{"compound": "strontium copper silver arsenide Sr3CuAg2As3", "space_group": "R32, no. 155", "method": "r2SCAN meta-GGA", "near-Fermi-level density of states (DOS, window half-width ≈ 0.4 eV) [states/eV per atom]": 0.161, "highest Γ-point phonon frequency of the simulation cell [cm^-1]": 216.6, "ΔH_mix relative to SrCuAs (P-6m2) and SrAgAs (P-6m2) [meV/atom]": -1.984}
{"compound": "mercury zinc sulfide HgZn4S5", "space_group": "I-4, no. 82", "method": "r2SCAN meta-GGA", "volume [A^3/atom]": 20.7}